At the r2SCAN+rVV10 level, the band of the bend of OH bonded to two Ir (mixed with the bend of CH bonded to two C and Ru; the lower in wavenumber of 2 such; one mode per cell) at the reacting site after the step RuCp2 → C10H9Ru* + H* (RuCp2 dissociates at a C-H bond of a ring) on Ir(111), with a quarter layer of O in fcc hollows (2×2) (1.0 nm² cell) (remark: not checked against measurements; the product may have lower forms) shows an IR intensity per cell from the dynamic dipole normal to the surface of 1.9 km/mol.

At the r2SCAN molecular dynamics level, one impact of a neutral 25 eV Ar atom on half-monolayer O on Mo(110), (2×1) structure with O in threefold-coordinated hollow sites (incident along the normal, on a line that passes 0.97 Å from Mo 0.1 Å below the top and 1.70 Å from Mo at the top, slab at 0 K, depths below the host's highest atom, negative above it) (remark: one trajectory, not a mean) shows an E_kin,slab(t = 1.2 fs) of 0.00 eV, an E_kin,slab(t = 7.1 fs) of 0.00 eV, an E_kin,slab(t = 13 fs) of 0.00 eV, an E_kin,slab(t = 19 fs) of 0.01 eV, an E_kin,slab(t = 25.4 fs) of 0.30 eV and an E_kin,slab(t = 30.2 fs) of 2.86 eV.

According to r2SCAN+rVV10, the etch step *PH2 + *PH → *P + PH3(g) (PH3 forming from PH2 and a neighbouring PH; once the site has reacted with 3 HF) on bare InP(110) (1.47 nm² cell) (remark: not checked against measurements; a higher saddle may lie on the way; the initial surface may have a lower form; the reference surface relaxed to a lower form; the saddle covers only a later part of the step) has a reaction barrier of 1.33 eV.

According to r2SCAN on r2SCAN+rVV10 geometries, the adsorbed product of the step WCl5 → WCl4* + Cl* on bare Rh(111) (coverage 1.01 per nm²) (remark: the product may have lower forms) has a post-adsorption work function φ of 5.17 eV.

At the HSE06 level, sulfur replacing oxygen (S_{O}) in ordered Hf0.5Zr0.5O2 in #7 (on the O site with 2 Hf + 2 Zr neighbours at a mean 2.19 Å, net spin 1 μB at charge +5 and 0 μB at charge +4, in a metastable form at charge +5) (remark: it has rearranged away from the named sites; one charge is never the lowest (negative U); an unsure charge correction; a lower structure may be missing; the host also self-traps holes; such barriers missed their lab check, and real ones can be far lower) shows a classical thermal barrier for hole capture from the 1D configuration-coordinate model, starting charge state +4 of 0.18 eV and a Marcus barrier height for hole trapping at the defect with charge +4 of 0.18 eV.

According to r2SCAN, N on As's site next to a vacancy of As in zinc-blende GaAs in F-43m (charge +3, Cs symmetry, local vibrational mode: the 2nd highest of 3) has a fractional contribution of the defect's nitrogen atom to the kinetic energy of the mode of 0.94 and a vibration angle of the defect's N atom from a ⟨110⟩ direction of 0 °.

According to HSE06, S on N's site with added H near the interface of SiO2 on the polar faces of GaN (3.9 Å into the GaN from interface 1, the Ga face, (0001), of GaN against SiO2) (remark: one site in one model; not checked against measurements) has an E_bind of H (isolated-atom reference, positive = stable against loss of the atom), same charge +1 with and without the atom of -0.37 eV, a H binding energy E_b (free-atom reference, E_F at the GaN VBM, positive = bound) of 2.90 eV, an energy released on binding a free H atom with the Fermi level in the middle of the GaN band gap of 1.29 eV and a binding energy with respect to free atomic hydrogen for a Fermi level at the GaN conduction-band edge (positive means favourable) of 0.84 eV.

At the binary-encounter-Bethe (BEB) theory on G0W0 levels//ωB97X-D3(BJ) level, gaseous RuCl(CO) (name: carbonylchlororuthenium) (remark: not checked against measurements; a ground state's spin is unsure) shows a maximum total ionisation cross section by electron impact of 12.5 Å² and an E(σ_max) for electron-impact ionization of 76 eV.

At the PBE0-D3(BJ)//ωB97X-D3(BJ) level, the gas-phase ligand-exchange reaction Hf(CH3O)4 + SiH2Cl2 → Hf(CH3O)3Cl + SiH2ClOCH3 (remark: not checked against measurements) shows a TS enthalpy at 298 K relative to separated reactants (singlet pathway, step 2 of 2) of -26.3 kJ mol⁻¹.

According to r2SCAN, the 12 non-hydroxyl O atoms (those within 4 Å of the defect) at interstitial H (charge +1; as a hydroxyl; nearest metals Zn at 2.3 Å, Zn at 2.4 Å, Zn at 2.4 Å, Zn at 2.6 Å and Ga at 3.6 Å) in non-crystalline Ga-Zn oxide of metal composition Ga:Zn = 1:1 (remark: not checked against measurements; a learned potential made the glass; without the cell's charged background, about 0.2 eV higher per unit of positive charge) has a site-averaged initial-state O 1s CLBE shift relative to the same sites without the defect of 0.03 eV.

At the r2SCAN ΔSCF on r2SCAN+rVV10 geometries level, an F atom (bonded to Si of the surface; F-surface Si 1.60 Å; one of 2 alike) of reacted ClF3 (split into Cl (on Ge) and 3 × F (on Si)) on buckled-dimer Si0.5Ge0.5(100)p(2×2) surface without adsorbates (coverage 0.82 per nm²) (remark: one random arrangement of the alloy; other products may be lower) shows a F 1s core-level binding energy (CLBE, from the surface's pre-adsorption vacuum level, aligned to one measured peak) of 690.34 eV.

At the rev-vdW-DF2//r2SCAN+rVV10 level, NH2 adsorbed on α-cristobalite SiO2(101) with 4.9 NH2 per nm² (coverage 0.61 per nm², intact) (remark: not checked against measurements; the surface is metastable, as it has a lower form) shows an adsorbate binding energy E_b (more negative = stronger binding) of -0.38 eV.